Computed values

With r2SCAN+rVV10, we obtain for the reaction HfCl3* → HfCl2* + Cl* (further dissociation; following HfCl4 → HfCl3* + Cl*; the grafted Hf is bonded to one N of the surface) on bare TiN film surface, (100) orientation (1.16 nm² cell) a net Bader charge of the reacting Ti atom at the saddle point of 1.91 e, a net Bader charge of the reacting Hf atom at the saddle point of 1.57 e and a net Bader charge of the reacting Cl atom at the saddle point of -0.72 e.
With r2SCAN+rVV10, we obtain for the etch step HCl(g) → Cl (on 1 Ti) + H (on 1 O) (HCl splitting its H-Cl bond, starting over Ti and O) on fluorinated anatase TiO2(001), with 4.7 terminal F per nm² (1.28 nm² cell) a Bader charge of the reacting Ti at the TS of 2.34 e, a Bader charge of the reacting O at the TS of -1.11 e, a Bader charge of the reacting Cl at the TS of -0.43 e and a Bader charge of the reacting H at the TS of 0.45 e.
Calculations on the reaction SiMe2(NMe2)2 → C6H17N2Si* + H* (by C-H scission; SiMe2(NMe2)2 = bis(dimethylamino)dimethylsilane) on bare (001) face of TiSi<sub>2</sub> in the C54 structure (Strukturbericht notation) (1.57 nm² cell) with r2SCAN+rVV10 (remark: the slab has a lower form) yield a net Bader charge of the reacting Ti atom at the TS of 1.39 e, a net Bader charge of the reacting C atom at the TS of 0.10 e and a net Bader charge of the reacting H atom at the TS of -0.21 e.
Calculations on the reaction HfCl4 → HfCl3* + Cl* on pristine (100) surface of TiC (1.21 nm² cell) with r2SCAN+rVV10 yield a net Bader charge of the reacting Ti atom at the TS of 1.77 e, a net Bader charge of the reacting C atom at the TS of -1.65 e, a net Bader charge of the reacting Hf atom at the TS of 2.21 e and a net Bader charge of the reacting Cl atom at the TS of -0.68 e.